Simulation summary

| Crystal | Symmetry | Case | Method | Remark | Result |
|---|---|---|---|---|---|
| As5Te7I | Cm | (10-1) surface, ending in I over Te, from the bulk band edges | r²SCAN+rVV10 | - | ionisation energy 4.8 eV |
| BaGa<sub>2</sub>Sb<sub>2</sub> (100) surface | Pnma, #62 | top layer GaSb, then Sb, from the bulk band edges | HSE | - | electron affinity χ 4.2 eV |
| 2H-tungsten diselenide | P6<sub>3</sub>/mmc, #194 | vacant Se site (Va<sub>Se</sub>) | HSE | - | total magnetisation (charge state 0) 0 μB; total magnetisation (charge state -1) 1 μB |
| periclase (magnesium oxide) | - | Ga-Li pair (Ga<sub>Mg</sub>–Li<sub>Mg</sub>) | r²SCAN | - | metastable (0/−1) charge transition level above the VBM 5.47 eV; metastable (−1/−2) charge transition level above the VBM 5.19 eV |
| AgBiCr<sub>2</sub>O<sub>8</sub> | I-4, #82 | N substituting for O (N<sub>O</sub>), site 8g at 0.13 0.74 0.83 | r²SCAN with HSE06 band edges | By its imaginary polar vibration the perfect crystal would distort at 0 K, and these numbers are for the undistorted form | zero-phonon line for electron capture in charge state 0 1.55 eV; lattice relaxation energy for electron capture by the 0 charge state 0.56 eV; mean phonon energy ħω for electron capture at q = 0 60 meV; HR factor S, lower limit (e⁻ capture, charge state 0) 9.4; classical electron capture barrier for charge state 0 0.44 eV; PL peak position for radiative electron capture by the 0 charge state 0.99 eV |
| U<sub>2</sub>Mo<sub>3</sub>Si<sub>4</sub> (100) surface | P2<sub>1</sub>/c, #14 | top layer Si, then U | r²SCAN | - | vacuum work function 3.8 eV |
| stibnite Sb2S3 | Pnma | interstitial Sb, in the growth that favours it most | r²SCAN+rVV10 with HSE06 band edges | - | E<sub>f</sub>(q = +3, E<sub>F</sub> = E<sub>VBM</sub>) -1.13 eV; E<sub>f</sub>(q = +2, E<sub>F</sub> = E<sub>VBM</sub>) -0.03 eV; E<sub>f</sub>(q = +1, E<sub>F</sub> = E<sub>VBM</sub>) 0.69 eV; E<sub>f</sub>(q = 0, E<sub>F</sub> = E<sub>VBM</sub>) 2.17 eV; E<sub>f</sub>(q = -1, E<sub>F</sub> = E<sub>VBM</sub>) 3.29 eV |
| baddeleyite (zirconia) | - | N-Ta pair (N<sub>O</sub>–Ta<sub>Zr</sub>) | HSE | - | (+5/+3) charge transition level above the VBM 1.23 eV; (+5/+3) charge transition level below the CBM 3.98 eV; (+3/0) charge transition level above the VBM 1.57 eV; (+3/0) charge transition level below the CBM 3.63 eV; (0/−1) charge transition level above the VBM 4.92 eV; (0/−1) charge transition level below the CBM 0.29 eV |
| Sb<sub>2</sub>Te<sub>2</sub>S (010) surface | Pnma, #62 | top layer Sb<sub>2</sub>Te<sub>2</sub>S, then Sb<sub>2</sub>Te<sub>2</sub>S, from the bulk band edges | r²SCAN+rVV10 | - | ionisation energy 4.7 eV |
| B2 cobalt aluminide (100) surface | Pm-3m, #221 | top layer Co, then Al | r²SCAN | - | vacuum work function 4.2 eV |
| AuSeO<sub>3</sub> (100) surface | P-1, #2 | top layer O, then Se and O, from the bulk band edges | HSE | - | electron affinity χ 4.0 eV |
| MgHgS<sub>2</sub> | P3m1, #156 | S on the Hg site (S<sub>Hg</sub>), in the growth that favours it most | r²SCAN with HSE06 band edges | further charges may be stable | E<sub>form</sub> (E<sub>F</sub> at midgap) 1.79 eV |
| orthorhombic aluminum tungstate | - | - | r²SCAN | - | formation energy -2.6 eV/atom |
| GaAlSe<sub>3</sub> | Cmc2<sub>1</sub>, #36 | - | r²SCAN+rVV10 | - | formation energy -0.8 eV/atom |
| cristobalite-type BAsO4 | I-4 | Cl on O's site | r²SCAN with HSE06 band edges | - | (+1/−1) charge transition level above the VBM 4.24 eV; (+1/−1) charge transition level below the CBM 2.62 eV |
| argutite (germanium dioxide) | - | N-H pair (N<sub>O</sub>–H<sub>i</sub>) | HSE | N_O–H_i(+6) can rearrange into a lower defect; N_O–H_i(+6) may not be converged; the host may rearrange around N_O–H_i(+6); shallow levels aren't counted | highest stable q 6 e |